Computed values

| Crystal | Symmetry | Theory | Remark | Result |
|---|---|---|---|---|
| T′-Pr2CuO4 | I4/mmm | Boltzmann equation in r2SCAN+U | without scattering by spins | κL,max/κL,min at 300 K from the r²SCAN+U phonon BTE 2.04; κ_lat along the lowest-conductivity axis (T = 300 K, BTE, r²SCAN+U) 4.37 W/mK; r2SCAN+U BTE lattice thermal conductivity κ_lat at 300 K, averaged over x, y and z 7.40 W/mK; average lattice thermal conductivity at 300 K for a grain size of 50 nm (r2SCAN+U) 4.8 W/mK |
| CoMn2O4 | I41/amd | Boltzmann equation in r2SCAN+U | without scattering by spins | κL,max/κL,min at 300 K from the r²SCAN+U phonon BTE 1.62; κ_lat along the lowest-conductivity axis (T = 300 K, BTE, r²SCAN+U) 13.91 W/mK; average lattice thermal conductivity at 300 K (r2SCAN+U) 19.65 W/mK |